[B3LYP] calcium gallium oxide (CaGa2O4) in #33: theoretical band gap Eg = 5.0 eV